Computed values

According to LAK on r²SCAN geometries, an O atom (bonded to 2 In and 2 Zn at 1.87 to 2.30 Å) in amorphous InGaZnO4 (pristine structure from quench run 8) (remark: such values missed their lab check; a learned potential made the glass) has a ¹⁷O C_Q of -2.38 MHz.
According to LAK on r²SCAN geometries, an O atom (bonded to 4 In; 2.77 Å from the defect) at an O vacancy holding two H (charge +2; as one H on metal and a hydroxyl; the missing O was bonded to 1 In and 2 Ga; nearest metals Ga at 1.6 Å, In at 2.1 Å, Ga at 2.7 Å, Ga at 3.0 Å and In at 3.2 Å) in a-In-Ga-O (cation ratio In:Ga = 1:1) (remark: such values missed their lab check; a learned potential made the glass; the sign means little, as η is near 1) has a ¹⁷O C_Q of 1.88 MHz.
According to LAK on r²SCAN geometries, an O atom (bonded to 2 In and 2 Zn; 3.34 Å from the defect) at an O vacancy holding one H (charge +1; as H on metal; the missing O was bonded to 3 In and 1 Zn; nearest metals Zn at 1.9 Å, In at 2.1 Å, In at 2.5 Å, In at 2.6 Å and Zn at 3.5 Å) in a-InGaZnO (In:Ga:Zn = 2:1:1) (remark: such values missed their lab check; a learned potential made the glass) has a ¹⁷O C_Q of -2.18 MHz.
At the r²SCAN level, an O atom (bonded to 1 In and 2 Ga; 2.51 Å from the defect) at an O vacancy holding two H (charge 0; as two H on metals; the missing O was bonded to 3 In; nearest metals In at 2.0 Å, In at 2.2 Å, In at 2.3 Å, Ga at 3.0 Å and Zn at 3.1 Å) in amorphous In-Ga-Zn oxide (In:Ga:Zn = 4:2:3) (remark: such values missed their lab check; a learned potential made the glass) shows a ¹⁷O C_Q of 4.16 MHz and an asymmetry parameter of the nuclear quadrupole interaction of 0.54.